According to ωB97M-V//ωB97X-D3(BJ), gaseous Si(NiPr2)⁻ (anion of: (diisopropylamido)silicon) (remark: a ground state's spin is unsure; more diffuse functions might bind the anion more) has a spin multiplicity of the ground state of 3.
According to ωB97M-V//ωB97X-D3(BJ), gaseous Ni(CH3N(CH2)CH2CH2N(CH3)CH3)Cl2 (remark: spin-contaminated) has a ground-state spin multiplicity of 2.
At the ωB97M-V//ωB97X-D3(BJ) level, gaseous Ru(Me-amd)⁺ (cation of: (N,N'-dimethylacetamidinato)ruthenium) shows a spin multiplicity of the ground state of 3.
According to ωB97M-V//ωB97X-D3(BJ), gaseous Hf(SH)3⁺ (cation of: tris(sulfanyl)hafnium) has a spin multiplicity of the ground state of 1.
At the ωB97M-V//PBE0-D3(BJ) level, gaseous MoCp2Cl2 shows a ground-state spin multiplicity of 1.
According to ωB97M-V//ωB97X-D3(BJ), gaseous OsI2 (name: osmium diiodide) has a spin multiplicity of the ground state of 5.
At the ωB97M-V//ωB97X-D3(BJ) level, gaseous BCl(NEtMe)⁺ (cation of: chloro(ethylmethylamido)boron) shows a spin multiplicity of the ground state of 1.
According to ωB97M-V//PBE0-D3(BJ), gaseous SF5 has a ground-state spin multiplicity of 2.